First-principles data

With DFT-r2SCAN, we obtain for a random solid solution of Pb0.133Zn0.867S in F-43m, #216 a volume of 21.0 Å³ per atom.
Calculations on Ta2MoSe6 in C2/m, #12 with r2SCAN+rVV10 yield a volume of 22.1 Å³ per atom.
Calculations on RuRhZnSn in F-43m with DFT-r2SCAN yield a volume of 14.9 Å³ per atom.
Calculations on PbTe3 in P4/mmm, #123 with r2SCAN+rVV10 yield a volume of 33.1 Å³ per atom.
With DFT-r2SCAN, we obtain for stannite-type copper iron tin selenide a volume of 23.0 Å³ per atom.
With r2SCAN+U, we obtain for a random alloy of Ni0.25Mg0.75WO4 in P2/c a volume of 10.9 Å³ per atom.
With DFT-r2SCAN, we obtain for lanthanum tantalum oxynitride in Fmmm, #69 a volume of 13.1 Å³ per atom.
Calculations on Ba4Nb2O9 in P63/m, #176 with DFT-r2SCAN yield a volume of 17.7 Å³ per atom.
Calculations on a random solid solution of GdCr0.5V0.5O3 in Pnma, #62 with r2SCAN+U yield a volume of 11.4 Å³ per atom.
With r2SCAN+rVV10, we obtain for InSb3S6 in Cmc21, #36 a volume of 26.1 Å³ per atom.
Calculations on a random alloy of Cr0.5Ni0.5Si in P213 with DFT-r2SCAN yield a volume of 11.6 Å³ per atom.
With DFT-r2SCAN, we obtain for a random alloy of Al1.5Sc0.5O3 in R-3c a volume of 9.3 Å³ per atom.
Calculations on a random solid solution of LaFe0.25V0.75O3 in P21/c, #14 with r2SCAN+U yield a volume of 12.2 Å³ per atom.
With DFT-r2SCAN, we obtain for Sr2NF in Fd-3m a volume of 18.8 Å³ per atom.
Calculations on Rb3Sb2I6Br3 in P-3m1, #164 with r2SCAN+rVV10 yield a volume of 41.4 Å³ per atom.
Calculations on W2O3I4 in P2/m, #10 with r2SCAN+U+rVV10 yield a volume of 26.4 Å³ per atom.